Calculated properties

Compound	Symmetry	System	Method	Longitudinal elastic constant supplied to AMSET [GPa]
ordered Sn0.5Ge0.5Te	R3m, rhombohedral	-	strained cells' stresses (r2SCAN+rVV10)	68
hexagonal antiperovskite Ba3BiN	-	temperature: 600, carriers: holes, doping: 19	strained cells' stresses (r2SCAN+rVV10)	51
In4S3	Pnnm, orthorhombic	-	strained cells' stresses (r2SCAN+rVV10)	63
ordered Mg0.5Hg0.5Te	I-42d, tetragonal	temperature: 600, bands: hse06, carriers: electrons, doping: 19	strained cells' stresses (r2SCAN)	56
MgZn4Se5	I-4	temperature: 600, bands: hse06, carriers: electrons, doping: 19	strained cells' stresses (r2SCAN+rVV10)	99
sphalerite (ZnS)	-	-	strained cells' stresses (r2SCAN+rVV10)	129
CuAlSeS	Cc	temperature: 600, carriers: holes, doping: 19	r2SCAN meta-GGA	127
In2Sb4S9	P-3c1, trigonal	-	strained cells' stresses (r2SCAN+rVV10)	75